Computed values

Crystal & System & Method & Remark & Result \\
\hline
fluorinated wurtzite ZnO(10-10), with 11.9 F per nm² & Cl atom (in Cl4Ta; bonded to Ta, and to Zn of the surface; one of 2 alike) of reacted TaCl5 (split into Cl4Ta (on F, O and Zn) and Cl (on Zn)), coverage 0.75 per nm² & r2SCAN ΔSCF on r2SCAN+rVV10 geometries & its lab check passed, but had no case like this; the surface is metastable, as it has a lower form; other products may be lower & core-level Cl 2p3/2 binding energy (from the vacuum level of the adsorbate-free surface, calibrated to one measured line) 206.05 eV \\
bare Cu(100) slab & Cl atom (bonded to 4 Cu of the surface) of reacted SiHCl3 (split into Cl2HSi (on Cu) and Cl (on Cu)), adsorbed at an areal density of 0.99/nm² & PBEsol ΔSCF on r2SCAN+rVV10 geometries & its lab check passed, but had no case like this; other products may be lower & core-level Cl 2p3/2 binding energy (from the Fermi level, calibrated to one measured line) 198.69 eV \\
bare monoclinic HfO2(-111) & Cl atom (in Cl3Ti; bonded to Ti) of the adsorbed product of the step TiCl3* → TiCl2* + Cl* (earlier: TiCl4 dissociates at its bond to Cl), coverage 0.76 per nm² & PBEsol ΔSCF on r2SCAN+rVV10 geometries & its lab check passed, but had no case like this; the product may have lower forms & core-level Cl 2p3/2 binding energy (from the vacuum level of the adsorbate-free surface, calibrated to one measured line) 203.99 eV \\
bare θ-TaN(0001), ending in Ta & Cl atom (in ClMo; bonded to Mo, and to 3 Ta of the surface) of reacted MoO2Cl2 (split into ClMo (on Ta), 2 × O (on Ta) and Cl (on Ta)), adsorbed at an areal density of 1.12/nm² & RPBE ΔSCF on r2SCAN+rVV10 geometries & its lab check passed, but had no case like this; the surface is metastable, as it has a lower form; other products may be lower & core-level Cl 2p3/2 binding energy (from the Fermi level, calibrated to one measured line) 200.59 eV \\